First-principles data

ωB97M-V//r2SCAN+rVV10 with a CCSD(T) cluster correction predicts that the etch step (*O)2SiF(OH) + HF(g) + NH3(g) → (*O)SiF2(OH) + *OH + NH3(g) (HF breaking the Si-O back bond, with NH3 as the proton's relay) on amorphous SiO$_{2}$ (4.1 OH/nm²) (reactant-state bonds at one Si centre: r(Si–F) = 1.59 Å, r(Si–O) = 1.59/1.61/1.63 Å, cell area = 1.45 nm²) (remark: not checked against measurements; one patch of a glass that a learned potential made; one site of one small amorphous model; the reference surface relaxed to a lower form; the surface is metastable, as it has a lower form) has a ΔE$_{co}$-ads of the two molecules prior to reaction (negative means binding) of -1.32 eV, a reaction energy ΔE = E(separated products) − E(separated reactants) of -0.34 eV and a reaction energy to the adsorbed products, referenced to the separated reactants, excluding desorption of -1.05 eV.